Calculated properties

fluorinated bixbyite In2O3(111), with 3.4 bridging F per nm², recoil ejection of O from the surface, kick along the outward normal to the O atom, which has 3 O-In bonds to the surface and lies 0.63 Å below the highest atom, 1.78 nm² cell at 0 K, one trajectory after a recoil of 6.958 eV by r2SCAN molecular dynamics -> peak retarding force on the recoiling oxygen atom 4.62 eV/Å, height gained by the oxygen atom at the force maximum 1.07 angstrom, trajectory angle to the surface normal upon detachment of the oxygen 30 deg, parallel kinetic energy E∥ of O on clearing the surface 0.11 eV, kinetic energy Ek of the slab as the oxygen atom comes free of the surface 0.46 eV, largest slab-atom displacement at the moment the ejected O comes clear 0.36 angstrom